Compound & Space group & Case & Theory & Mean atomic volume [A^3/atom] \\
\hline
Cs$_{4}$AuCl$_{3}$ & No. 221 & - & PBEsol & 41.9 \\
Y$_{6}$BiO$_{12}$ & No. 148 & - & r2SCAN+SOC & 13.9 \\
La$_{2}$AgGa$_{3}$ & No. 8 & - & SevenNet-l3i5 (machine-learned potential) & 24.2 \\
Ga$_{7}$PAs$_{5}$Sb & No. 160 & - & r2SCAN & 23.2 \\
Mg$_{3}$Au$_{2}$In & No. 123 & - & SG4 & 18.8 \\
AgSO$_{4}$ & No. 2 & -1.5% isotropic strain within the (010) plane & WC & 13.3 \\
HfNbBN & No. 160 & - & r2SCAN & 12.1 \\
Ac3O4Br & P4/mmm & - & PBEsol & 21.3 \\
Mg$_{2}$Cd$_{3}$Se$_{2}$Te$_{3}$ & No. 44 & under 4 GPa & PBEsol & 28.8 \\
Lu$_{6}$CoO$_{12}$ & No. 148 & - & SevenNet-l3i5 (machine-learned potential) & 12.6 \\
Al$_{2}$In$_{3}$N$_{5}$ & No. 44 & - & PBEsol & 13.3 \\
ScAuZnIn & No. 216 & - & LDA & 17.5 \\
K$_{2}$BeGeCl$_{6}$ & No. 146 & - & r2SCAN+SOC & 31.1 \\
Ga$_{4}$N$_{3}$As & No. 156 & -3% [1$\bar{1}$00] uniaxial strain & PBEsol & 13.5 \\
NaTl$_{2}$NbSe$_{4}$ & No. 121 & - & AM05 & 29.0 \\
AgGeP & R3m & - & B1WC & 21.5 \\